Calculated properties

Formula  Symmetry  System  Functional  Remark  Substitution energy [eV]
GeSi4  R-3m  B substituting for Si (site 3 of 4), 1 in 32  MACE-MPA-0 (machine-learned potential)  -  0.93
ZnSiSb2  R3m, #160  gallium-for-zinc substitution, on 1 of 7 sublattice sites  optB88-vdW  doubtful: it includes the strain energy of another functional's geometry  -0.30
CdZn2S3  P3m1, #156  copper-for-cadmium substitution, on 1 of 4 sublattice sites  DFT-r2SCAN  -  1.21
ZnS (zinc sulfide)  Cm, #8  phosphorus-for-sulfur substitution (site 4 of 5), on 1 of 15 sublattice sites  DFT-PBE  -  2.31
MgAg6Cl8  I4/mmm  S substituting for Cl (6-fold site), 1 in 16  MACE-MPA-0 (machine-learned potential)  -  1.25
HfNi2Si2  I4/mmm, #139  platinum-for-nickel substitution, on 1 of 10 sublattice sites  DFT-PBEsol  -  0.03
marcasite-type cobalt ditelluride  -  zinc-for-cobalt substitution, on 1 of 8 sublattice sites  DFT-PBE  -  0.55
TiSiC2  P3m1, #156  iron-for-silicon substitution (site 4 of 4), on 1 of 12 sublattice sites  LAK  doubtful: it includes the strain energy of another functional's geometry  2.81
TaWN2  Pmm2, #25  antimony-for-tantalum substitution, on 1 of 8 sublattice sites  SevenNet-0 (machine-learned potential)  -  3.72
TaAsCl  P-6m2  Se substituting for Cl, 1 in 8  PET-OMat-S (machine-learned potential)  doubtful: it includes the strain energy of another functional's geometry  -0.11
K2Sn2O3  I213  Ge substituting for Sn, 1 in 8  SevenNet-l3i5 (machine-learned potential)  -  -0.05
RbYOS  Pmm2, #25  selenium-for-sulfur substitution, on 1 of 8 sublattice sites  DFT-PBE  doubtful: it includes the strain energy of another functional's geometry  0.37
MgTaNbO6  P-42_1m, #113  zirconium-for-niobium substitution, on 1 of 4 sublattice sites  DFT-PBEsol  -  0.31
ordered Si0.5Ge0.5  P-6m2, #187  aluminum-for-silicon substitution (next to 4 Si), on 1 of 36 sublattice sites  revPBE  doubtful: it includes the strain energy of another functional's geometry  0.20
rock-salt lead selenide  -  germanium-for-lead substitution, on 1 of 16 sublattice sites  DFT-r2SCAN  doubtful  1.21
Si2CGe  R3m  B substituting for C, 1 in 16  DFT-PBEsol  -  -1.26
Ba2ZrTiO6  Fm-3m  Rb substituting for Ba, 1 in 8  DFT-PBEsol  doubtful: it includes the strain energy of another functional's geometry  4.48
InGaPAs  P3m1, #156  lead-for-indium substitution (next to 3 As and 1 P), on 1 of 8 sublattice sites  PET-OMat-S (machine-learned potential)  -  1.04
Mg2MoN2Cl  P-6m2  Bi substituting for Mo, 1 in 4  PET-MAD-S 1.6 (machine-learned potential)  -  3.75
Ge6Si  C2/m, #12  arsenic-for-germanium substitution (site 4 of 6), on 1 of 36 sublattice sites  SevenNet-l3i5 (machine-learned potential)  -  0.22
rock-salt zinc oxide  -  sulfur-for-oxygen substitution, on 1 of 16 sublattice sites  AM05  doubtful: it includes the strain energy of another functional's geometry  3.08
rhombohedral antimony triiodide  R-3, #148  lead-for-antimony substitution, -0.5% (0001) epitaxial strain, dopant fraction 1/8  PBEsol+D3  doubtful: it includes the strain energy of another functional's geometry  -0.05
In4NP2Sb  P-4m2, #115  arsenic-for-phosphorus substitution, on 1 of 8 sublattice sites  PET-MAD-S 1.6 (machine-learned potential)  -  0.05
Cs2AgAlCl6  Fm-3m  Sn substituting for Al, 1 in 4  MACE-MPA-0 (machine-learned potential)  -  1.73
Al2NP  R-3m  Ge substituting for P, 1 in 7  PBE+D3(BJ)  doubtful: it includes the strain energy of another functional's geometry  1.09
FePt2Co  P4/mmm, #123  copper-for-iron substitution, on 1 of 8 sublattice sites  DFT-PBEsol  -  0.48
ZnSnPAs  Pmm2  Cd substituting for Zn, 1 in 8  DFT-PBE  -  0.41
InGa2N3  Cmc2_1, #36  aluminum-for-indium substitution, on 1 of 4 sublattice sites  LAK  doubtful: it includes the strain energy of another functional's geometry  -2.62
Ca3CTe  Pm-3m, #221  iodine-for-tellurium substitution, on 1 of 7 sublattice sites  MACE-MPA-0 (machine-learned potential)  -  1.35
GeSi5C5Sn  R3, #146  boron-for-silicon substitution (site 2 of 3), on 1 of 10 sublattice sites  PET-OMat-S (machine-learned potential)  -  0.96
Ba3HfTi2O9  Cmm2, #35  fluorine-for-oxygen substitution (next to 2 Hf), on 1 of 18 sublattice sites  SevenNet-l3i5 (machine-learned potential)  -  -0.12
In3GaSe3S  P3m1, #156  silicon-for-gallium substitution, on 1 of 4 sublattice sites  r2SCAN+D3(BJ)  doubtful: it includes the strain energy of another functional's geometry  1.90